Computed values

When rhombohedral HfTa2CrC3 (R3m, rhombohedral) is calculated with DFT (r2SCAN) (remark: doubtful: a missing or small moment may come from starting with too little spin, or none), the near-Fermi-level density of states (DOS, window half-width ≈ 0.2 eV) is 0.640 states/eV per atom. When orthorhombic Rh3Zn (Imm2, orthorhombic) is calculated with DFT (r2SCAN), the near-Fermi-level density of states (DOS, window half-width ≈ 0.2 eV) is 0.672 states/eV per atom and the ⟨vF⟩ is 4.355 10⁵ m/s. We ran DFT (r2SCAN) on tetragonal CoPd3Ni4 (P4/mmm, tetragonal) and found that its near-Fermi-level density of states (DOS, window half-width ≈ 0.2 eV) is 1.153 states/eV per atom, its spin polarization near EF is -73.64 % and its maximum spin magnetic moment on a single atom is 2.028 μB. We ran DFT-PBEsol on tetragonal CrCo2Ge (P4/mmm, tetragonal) (under 6 GPa) and found that its near-Fermi-level density of states (DOS, window half-width ≈ 0.2 eV) is 0.485 states/eV per atom, its ⟨vF⟩ is 2.486 10⁵ m/s, its spin polarization near EF is 86.51 % and its maximum spin magnetic moment on a single atom is 2.050 μB. When cubic VO2 (Fm-3m, cubic) (lattice parameters set to WO2 values) is calculated with vdW-DF2, the near-Fermi-level density of states (DOS, window half-width ≈ 0.2 eV) is 0.974 states/eV per atom, the ⟨vF⟩ is 1.057 10⁵ m/s, the spin polarization near EF is 99.49 %, the Hill-averaged shear modulus GH is 52.86 GPa, the Hill Young's modulus EH is 138.5 GPa and the second-order elastic constant C11 is 348.5 GPa. We ran TM on 1T-NbSe2 (P-3m1) (+4.5% shear strain between [0001] and [11-20]) and found that its near-Fermi-level density of states (DOS, window half-width ≈ 0.2 eV) is 0.606 states/eV per atom and its ⟨vF⟩ is 4.540 10⁵ m/s. When V6SnSi (Pm-3) is calculated with hybrid DFT (HSE06) (remark: doubtful: the cells may be in different spin or electronic states, so their differences needn't come from the stated change), the near-Fermi-level density of states (DOS, window half-width ≈ 0.2 eV) is 1.006 states/eV per atom. When tetragonal WSbBi (I4/mmm, tetragonal) is calculated with SCAN+rVV10, the near-Fermi-level density of states (DOS, window half-width ≈ 0.2 eV) is 0.427 states/eV per atom. When ZrRuSi (P-62m) (+1.2% shear strain between [1-100] and [0001]) is calculated with DFT (r2SCAN), the near-Fermi-level density of states (DOS, window half-width ≈ 0.2 eV) is 0.428 states/eV per atom, the energy difference ΔE with respect to the unstrained lattice is 0.906 meV/atom and the shear stress τ is 1.528 GPa. When monoclinic Li5SbO4 (C2/m, monoclinic) is calculated with DFT (r2SCAN), the near-Fermi-level density of states (DOS, window half-width ≈ 0.2 eV) is 0.330 states/eV per atom. When hexagonal MoAl2 (P6_422, hexagonal) is calculated with DFT (r2SCAN), the near-Fermi-level density of states (DOS, window half-width ≈ 0.2 eV) is 0.721 states/eV per atom. When cubic Rh7In (Fm-3m, cubic) is calculated with hybrid DFT (HSE06) (remark: doubtful: the k-mesh, or the interpolation on it, may be too coarse), the near-Fermi-level density of states (DOS, window half-width ≈ 0.2 eV) is 0.801 states/eV per atom. When monoclinic CrMn3P4 (Pm, monoclinic) is calculated with hybrid DFT (HSE06), the near-Fermi-level density of states (DOS, window half-width ≈ 0.2 eV) is 0.268 states/eV per atom, the spin polarization near EF is -8.18 % and the maximum spin magnetic moment on a single atom is 2.565 μB. We ran rVV10 on orthorhombic Cu2Te (Cmcm, orthorhombic) (+2% (010) biaxial strain, out-of-plane dimension fixed) and found that its near-Fermi-level density of states (DOS, window half-width ≈ 0.2 eV) is 0.456 states/eV per atom, its energy difference ΔE with respect to the unstrained lattice is 3.060 meV/atom and its average in-plane stress (tensile positive) is 1.112 GPa. When monoclinic FeV2S4 (C2/m, monoclinic) is calculated with rev-vdW-DF2+SOC, the near-Fermi-level density of states (DOS, window half-width ≈ 0.2 eV) is 0.715 states/eV per atom, the maximum spin magnetic moment on a single atom is 0.573 μB and the maximum absolute m_orb over all atomic sites is 0.014 μB. When ω-Ti (sheared by +3.6% between the [11-20] and [1-100] axes) is calculated with HSEsol, the near-Fermi-level density of states (DOS, window half-width ≈ 0.2 eV) is 0.479 states/eV per atom, the ⟨vF⟩ is 2.444 10⁵ m/s, the energy difference ΔE with respect to the unstrained lattice is 4.524 meV/atom and the shear stress τ is 2.588 GPa. When PbS (Pm-3m) (at 6 GPa) is calculated with DFT-PBEsol (remark: doubtful), the near-Fermi-level density of states (DOS, window half-width ≈ 0.2 eV) is 0.394 states/eV per atom. When orthorhombic Cu2Se3 (Cmcm, orthorhombic) is calculated with rev-vdW-DF2, the near-Fermi-level density of states (DOS, window half-width ≈ 0.2 eV) is 0.478 states/eV per atom. We ran hybrid DFT (HSE06) on monoclinic CuSb (P2_1/m, monoclinic) (under 4 GPa) and found that its near-Fermi-level density of states (DOS, window half-width ≈ 0.2 eV) is 0.314 states/eV per atom and its ⟨vF⟩ is 11.84 10⁵ m/s. When ScMoN2 (Pmm2) (on the lattice of VMoN2) is calculated with DFT (r2SCAN), the near-Fermi-level density of states (DOS, window half-width ≈ 0.2 eV) is 0.594 states/eV per atom and the ⟨vF⟩ is 2.545 10⁵ m/s. When trigonal PtAuSb2 (P-3m1, trigonal) is calculated with hybrid DFT (HSE06), the near-Fermi-level density of states (DOS, window half-width ≈ 0.2 eV) is 0.320 states/eV per atom and the ⟨vF⟩ is 8.457 10⁵ m/s. We ran hybrid DFT (HSE06) on tetragonal Fe5Pt4Ni (P4/mmm, tetragonal) (+1.5% uniaxial deformation along [001]) (remark: doubtful: the cell isn't fully relaxed) and found that its near-Fermi-level density of states (DOS, window half-width ≈ 0.2 eV) is 0.364 states/eV per atom, its spin polarization near EF is -40.66 %, its maximum spin magnetic moment on a single atom is 3.530 μB, its energy difference ΔE with respect to the unstrained lattice is 4.317 meV/atom and its σ (uniaxial, tension positive) is 1.945 GPa. When gamma-Cu3Sn (under 8 GPa) is calculated with AM05, the near-Fermi-level density of states (DOS, window half-width ≈ 0.2 eV) is 0.200 states/eV per atom and the ⟨vF⟩ is 12.81 10⁵ m/s. When Co4Rh5Zn (P4/mmm) (-1% uniaxial strain along [100]) is calculated with DFT-PBEsol, the near-Fermi-level density of states (DOS, window half-width ≈ 0.2 eV) is 1.510 states/eV per atom, the spin polarization near EF is -0.63 %, the maximum spin magnetic moment on a single atom is 1.479 μB, the energy difference ΔE with respect to the unstrained lattice is 1.146 meV/atom and the σ (uniaxial, tension positive) is -2.946 GPa. When RuAg3Co2 (P3m1) (on the lattice of RuNi3Co2) is calculated with DFT (r2SCAN), the near-Fermi-level density of states (DOS, window half-width ≈ 0.2 eV) is 0.665 states/eV per atom, the spin polarization near EF is -24.73 % and the maximum spin magnetic moment on a single atom is 1.727 μB. When tetragonal MgCoGa (P4/nmm, tetragonal) is calculated with hybrid DFT (HSE06), the near-Fermi-level density of states (DOS, window half-width ≈ 0.2 eV) is 0.195 states/eV per atom, the Hill-averaged shear modulus GH is 36.05 GPa, the Hill Young's modulus EH is 93.58 GPa, the second-order elastic constant C11 is 187.8 GPa, the second-order elastic constant C12 is 22.32 GPa and the second-order elastic constant C13 is 40.76 GPa. When hcp Fe (+2% uniaxial deformation along [1-100]) is calculated with TM, the near-Fermi-level density of states (DOS, window half-width ≈ 0.2 eV) is 1.219 states/eV per atom, the ⟨vF⟩ is 3.535 10⁵ m/s, the energy difference ΔE with respect to the unstrained lattice is 6.284 meV/atom and the σ (uniaxial, tension positive) is 9.898 GPa. We ran r2SCAN+SOC on orthorhombic La2Fe2CoPtB4 (C222, orthorhombic) and found that its near-Fermi-level density of states (DOS, window half-width ≈ 0.2 eV) is 0.456 states/eV per atom. We ran rMS-RPBEl on orthorhombic YP (Cmcm, orthorhombic) and found that its near-Fermi-level density of states (DOS, window half-width ≈ 0.2 eV) is 0.065 states/eV per atom. When orthorhombic AgCuAu2Sn2 (Immm, orthorhombic) (+2% uniaxial deformation along [100]) is calculated with DFT (r2SCAN), the near-Fermi-level density of states (DOS, window half-width ≈ 0.2 eV) is 0.318 states/eV per atom, the energy difference ΔE with respect to the unstrained lattice is 1.547 meV/atom and the σ (uniaxial, tension positive) is 1.186 GPa. When Zr2Al3 (Fdd2) is calculated with MS-B86bl, the near-Fermi-level density of states (DOS, window half-width ≈ 0.2 eV) is 0.539 states/eV per atom. When LaLuNi4Ga2 (P-6m2) is calculated with mBEEF, the near-Fermi-level density of states (DOS, window half-width ≈ 0.2 eV) is 0.548 states/eV per atom.